L12 Pt₃Y (Pm3̄m) by r2SCAN => unscreened plasma frequency 5.0 eV, rms Fermi velocity 0.48 ×10⁶ m/s, spin-summed density of states at the Fermi energy 0.72 per eV per atom, Eliashberg coupling constant λ 0.28, transport e-ph coupling strength (λ_tr) 0.31, phonon energy ħω where cumulative λ_tr(ω) reaches λ_tr/2 12 meV
Y-Au-Al compound YAuAl₃ (I4mm) by r2SCAN => unscreened plasma frequency 4.3 eV, rms Fermi velocity 0.76 ×10⁶ m/s, spin-summed density of states at the Fermi energy 0.24 per eV per atom, Eliashberg coupling constant λ 0.27, transport e-ph coupling strength (λ_tr) 0.28, phonon energy ħω where cumulative λ_tr(ω) reaches λ_tr/2 12 meV
antiperovskite CSnY₃ by r2SCAN => unscreened plasma frequency 3.1 eV, rms Fermi velocity 0.45 ×10⁶ m/s, spin-summed density of states at the Fermi energy 0.44 per eV per atom, Eliashberg coupling constant λ 0.27, transport e-ph coupling strength (λ_tr) 0.30, phonon energy ħω where cumulative λ_tr(ω) reaches λ_tr/2 17 meV
Sc-Au compound ScAu₄ (I4/m) by r2SCAN => unscreened plasma frequency 4.7 eV, rms Fermi velocity 0.72 ×10⁶ m/s, spin-summed density of states at the Fermi energy 0.29 per eV per atom, Eliashberg coupling constant λ 0.21, transport e-ph coupling strength (λ_tr) 0.22, phonon energy ħω where cumulative λ_tr(ω) reaches λ_tr/2 9.2 meV
Pd-Au-In compound Pd₅Au₂In (I4/mmm) by r2SCAN => unscreened plasma frequency 4.3 eV, rms Fermi velocity 0.51 ×10⁶ m/s, spin-summed density of states at the Fermi energy 0.43 per eV per atom, Eliashberg coupling constant λ 0.16, transport e-ph coupling strength (λ_tr) 0.14, phonon energy ħω where cumulative λ_tr(ω) reaches λ_tr/2 12 meV
indium tin antimonide (InSnSb) (P3m1) by r2SCAN => unscreened plasma frequency 6.0 eV, rms Fermi velocity 1.08 ×10⁶ m/s, ω_log 8.0 meV, Allen–Dynes root-mean-square phonon frequency ω_2 9.8 meV, λ⟨ω²⟩ 63 meV², energy below which phonons contribute 50% of the EPC constant λ 8.8 meV
strontium rhodium boride (Sr₂Rh₅B₄) (Fmmm) by r2SCAN => ħω_p,a 3.5 eV, plasma energy ħω_p in the b direction 3.2 eV, plasma energy along the c axis 3.4 eV
Zr-In-Al compound Zr₁₂InAl₃ (P4/mmm) by r2SCAN => unscreened plasma frequency 3.4 eV, rms Fermi velocity 0.38 ×10⁶ m/s, spin-summed density of states at the Fermi energy 0.68 per eV per atom, Eliashberg coupling constant λ 0.45, transport e-ph coupling strength (λ_tr) 0.45, phonon energy ħω where cumulative λ_tr(ω) reaches λ_tr/2 16 meV
La-Pd-Ag compound La₄Pd₃Ag (Pmm2) by r2SCAN => ħω_p,a 4.2 eV, plasma energy ħω_p in the b direction 4.9 eV, plasma energy along the c axis 3.5 eV
Ni-Pt compound Ni₂Pt (Cmcm) by PBEsol => spin-resolved plasma frequency (majority channel) 3.9 eV, majority-spin density of states at the Fermi level 0.19 per eV per atom, electron-phonon coupling strength in the majority-spin channel 0.075, λ_tr (majority spin) 0.074, minority-spin plasma energy 4.0 eV, minority-spin DOS at E_F 1.29 per eV per atom
chromium tetraboride (CrB₄) (Pnnm) by r2SCAN => unscreened plasma frequency 2.2 eV, rms Fermi velocity 0.43 ×10⁶ m/s, spin-summed density of states at the Fermi energy 0.07 per eV per atom, Eliashberg coupling constant λ 0.10, transport e-ph coupling strength (λ_tr) 0.11, phonon energy ħω where cumulative λ_tr(ω) reaches λ_tr/2 55 meV
Ca-Ir-Al compound Ca₂IrAl₃ (P6₃/mmc) by r2SCAN => unscreened plasma frequency 3.3 eV, rms Fermi velocity 0.42 ×10⁶ m/s, spin-summed density of states at the Fermi energy 0.48 per eV per atom, Eliashberg coupling constant λ 0.41, transport e-ph coupling strength (λ_tr) 0.43, phonon energy ħω where cumulative λ_tr(ω) reaches λ_tr/2 22 meV
YPtSn (P-62m) by PBEsol+SOC => ħω_p,a 2.1 eV, plasma energy along the c axis 3.8 eV
MgZn2-type DyMg₂ by r2SCAN => unscreened plasma frequency 3.3 eV, rms Fermi velocity 0.35 ×10⁶ m/s, spin-summed density of states at the Fermi energy 0.87 per eV per atom, Eliashberg coupling constant λ 0.44, transport e-ph coupling strength (λ_tr) 0.44, phonon energy ħω where cumulative λ_tr(ω) reaches λ_tr/2 8.4 meV
tantalum silicide (Ta₃Si) (P4₂/n) by PBEsol => unscreened plasma frequency 1.7 eV, rms Fermi velocity 0.18 ×10⁶ m/s, spin-summed density of states at the Fermi energy 0.55 per eV per atom, Eliashberg coupling constant λ 0.35, transport e-ph coupling strength (λ_tr) 0.37, phonon energy ħω where cumulative λ_tr(ω) reaches λ_tr/2 14 meV
hafnium titanium nitride (HfTi₂N₃) (Immm) by PBEsol+SOC => unscreened plasma frequency 7.1 eV, rms Fermi velocity 0.72 ×10⁶ m/s, spin-summed density of states at the Fermi energy 0.38 per eV per atom, Eliashberg coupling constant λ 0.67, transport e-ph coupling strength (λ_tr) 0.91, phonon energy ħω where cumulative λ_tr(ω) reaches λ_tr/2 26 meV
calcium rhodium silver nitride (Ca₂RhAgN) (P4/mmm) by r2SCAN => ħω_p,a 2.7 eV, plasma energy along the c axis 7.1 eV
YAu2 (I4/mmm) by PBEsol+SOC => unscreened plasma frequency 4.7 eV, rms Fermi velocity 0.69 ×10⁶ m/s, spin-summed density of states at the Fermi energy 0.36 per eV per atom, Eliashberg coupling constant λ 0.22, transport e-ph coupling strength (λ_tr) 0.23, phonon energy ħω where cumulative λ_tr(ω) reaches λ_tr/2 8.7 meV
GeS₂Sc₃ (Immm) by r2SCAN => unscreened plasma frequency 4.1 eV, rms Fermi velocity 0.66 ×10⁶ m/s, spin-summed density of states at the Fermi energy 0.29 per eV per atom, Eliashberg coupling constant λ 0.24, transport e-ph coupling strength (λ_tr) 0.30, phonon energy ħω where cumulative λ_tr(ω) reaches λ_tr/2 27 meV
niobium cobalt silicide (NbCoSi) (Pnma) by r2SCAN => unscreened plasma frequency 1.6 eV, rms Fermi velocity 0.23 ×10⁶ m/s, ω_log 27 meV, Allen–Dynes root-mean-square phonon frequency ω_2 30 meV, λ⟨ω²⟩ 100 meV², energy below which phonons contribute 50% of the EPC constant λ 27 meV
hafnium zirconium nitride (HfZr₃N) (Pm3̄m) by r2SCAN => unscreened plasma frequency 4.3 eV, rms Fermi velocity 0.39 ×10⁶ m/s, ω_log 16 meV, Allen–Dynes root-mean-square phonon frequency ω_2 21 meV, λ⟨ω²⟩ 230 meV², energy below which phonons contribute 50% of the EPC constant λ 17 meV
calcium nickel germanide (CaNiGe₂) (Cmcm) by r2SCAN => ħω_p,a 5.0 eV, plasma energy ħω_p in the b direction 4.0 eV, plasma energy along the c axis 5.6 eV
Sc₅Se₄Si (I4/m) by r2SCAN => ħω_p,a 3.7 eV, plasma energy along the c axis 4.8 eV
calcium lanthanum telluride (CaLa₄Te₅) (I4/mmm) by r2SCAN => unscreened plasma frequency 3.9 eV, rms Fermi velocity 0.57 ×10⁶ m/s, spin-summed density of states at the Fermi energy 0.61 per eV per atom, Eliashberg coupling constant λ 0.43, transport e-ph coupling strength (λ_tr) 0.52, phonon energy ħω where cumulative λ_tr(ω) reaches λ_tr/2 8.8 meV